Calculated properties

DFT (PBEsol) predicts that the (101̄0) facet of AgCrTe₂ (R3̄m) (3.4 Å film) has a work function Φ of 4.96 eV. DFT (PBEsol) predicts that the (010) surface of Ti3InN (C2/m) (4.1 Å film) has a work function Φ of 3.74 eV. rev-vdW-DF2 predicts that the (11-20) surface of Si3CGe2 (P3m1) (5.5 Å film) has a work function Φ of 4.93 eV. HSE06 hybrid DFT predicts that the (110) facet of RuPtP (F4̄3m) (7.8 Å film) has a work function Φ of 4.83 eV. DFT (PBEsol) predicts that the (110) facet of Cu₂HgGeS₂Se₂ (Fmm2) (14.0 Å film) has a work function Φ of 4.92 eV. r²SCAN+rVV10 gives the (11-20) surface of Sc4NiCu2Ga (R-3m) (6.8 Å film) a work function Φ of 3.79 eV. HSE06 hybrid DFT gives the (001) facet of NbMoSi (Pnma) (12.0 Å film) a work function Φ of 4.50 eV. DFT-LDA gives the (101̄0) facet of potassium hexachloroniobate(IV) (P3̄m1) (11.9 Å film) a work function Φ of 3.93 eV. MS-PBEl gives a sheet of Nb2TiSe6 (C2/m) (1 layer) a work function Φ of 4.96 eV. optB88-vdW gives the (100) facet of SrAg₃Ga (I4mm) (4.7 Å film) (remark: doubtful) a work function Φ of 3.65 eV. DFT (PBEsol) predicts that the (100) surface of Hf2Ti2BiSb (I4mm) (7.9 Å film) has a work function Φ of 4.00 eV. EV93 predicts that the (101̄0) facet of YNiIn (P6̄2m) (12.7 Å film) has a work function Φ of 2.88 eV. DFT (PBEsol) gives the (110) facet of Mg₃Sc₄Rh (P4/mmm) (9.2 Å film) a work function Φ of 3.57 eV. HSE06 hybrid DFT predicts that the (100) facet of CrB-type manganese monoboride (4.4 Å film) has a work function Φ of 3.80 eV. DFT (PBEsol) predicts that the (110) surface of NiAu4Zn3 (P4/mmm) (8.8 Å film) has a work function Φ of 4.96 eV. DFT (PBEsol) predicts that the (112̄0) facet of La₆RhCo (R3̄) (10.1 Å film) has a work function Φ of 2.63 eV.